Simulation summary

C₂SiW (P6₃mc) by PBE => near-Fermi-level density of states (DOS, window half-width ≈ 0.4 eV) 0.394 states/eV per atom
Ge₂W (Immm), hafnium on the tungsten site, under +0.8% of biaxial strain in the (100) plane, 1 in 9 by PBE => near-Fermi-level density of states (DOS, window half-width ≈ 0.4 eV) 0.315 states/eV per atom
Co₄Cu₅Ni₃ (Pmm2) by LDA => near-Fermi-level density of states (DOS, window half-width ≈ 0.4 eV) 1.072 states/eV per atom, spin polarization P close to the Fermi level -58.30 %, largest atomic spin magnetic moment 1.681 Bohr magnetons
Ti₃Zr₂ (Cm), tantalum on the titanium site (site 2 of 6), 1 in 18 by r²SCAN (remark: doubtful: the average over energy may be far from the value at the Fermi level itself, and can even change the other way) => near-Fermi-level density of states (DOS, window half-width ≈ 0.4 eV) 1.134 states/eV per atom